Computed values

According to PBEsol, MnAu2 (I4/mmm, no. 139) has a lowest optical phonon at the zone centre (negative if imaginary) of 115.0 cm⁻¹.